[PBEsol+D3] ordered In0.2Ga0.8P0.2As0.8 (space group Imm2, orthorhombic), (010)-oriented surface, 6.0 Å film (remark: doubtful: it includes the strain energy of another functional's geometry): surface energy γ = 0.90 J/m²
[HSE12+SOC] Al3La3Si (space group Imm2, orthorhombic), (010)-oriented surface, 8.8 Å film (remark: doubtful: it includes the strain energy of another functional's geometry): surface energy γ = 1.21 J/m²
[MS0] CdAg2SiS3Se (space group Cm, monoclinic), (010)-oriented surface, 7.8 Å film (remark: doubtful: it includes the strain energy of another functional's geometry): surface energy γ = 0.34 J/m²
[r²SCAN+SOC] W3RuIr2 (space group P4/mmm), (101) surface, 10.7 Å film (remark: doubtful: it includes the strain energy of another functional's geometry): surface energy γ = 3.38 J/m²
[LDA] Cu2SiSSe2 (space group Cmc21, orthorhombic), (100)-oriented surface, 11.4 Å film (remark: doubtful: it includes the strain energy of another functional's geometry): surface energy γ = 0.32 J/m²
[PBEsol] PdAgS4 (space group P2/c), (010) surface, 11.6 Å film: surface energy γ = 0.25 J/m²
[r²SCAN] ScHf3C2S2 (space group P3m1), (11-20) surface, 6.7 Å film: surface energy γ = 2.37 J/m²
[MACE-MPA-0 (machine-learned potential)] FeNi5 (space group P4/mmm), (110) surface, 3.5 Å film: surface energy γ = 2.16 J/m²
[r²SCAN] Au3Ag2In (space group P2/m), (001) surface, 19.2 Å film: surface energy γ = 0.78 J/m²
[optB88-vdW] Sn2Au3Mg8 (space group Cmmm, orthorhombic), (010)-oriented surface, 20.5 Å film (remark: doubtful: it includes the strain energy of another functional's geometry): surface energy γ = 0.76 J/m²
[BEEF-vdW] RhAuIn4 (space group P4/mmm), (101) surface, 7.4 Å film (remark: doubtful: it includes the strain energy of another functional's geometry): surface energy γ = 0.61 J/m²
[HSE06] PtYbSb (space group F-43m, cubic), (110)-oriented surface, 4.6 Å film (remark: doubtful: it includes the strain energy of another functional's geometry): surface energy γ = 0.71 J/m²